r²SCAN gives interfacial C in the Ir(111)/N-TiN(111) coincidence interface (N-terminated TiN) (most stable site, one solute atom per 1.02 nm², matched at 16:13 surface cells, rotated by 13.9°, TiN strained by 0.8% and 0.8%) (remark: an idealized interface, with no sites tried inside the TiN) a shortest C-N distance from the solute of 1.23 Å, a Bader charge of the C solute of 0.72 e and a Voronoi volume of the C solute of 15.4 Å³.